Calculated properties

Hf3CN (space group Fddd) (gap: HSE06) was studied in Meep, on r2SCAN, where its reticle-induced offset in best focus between two pitches equals 7.2 nm and its dense-line contrast of the mask equals 99.5 %.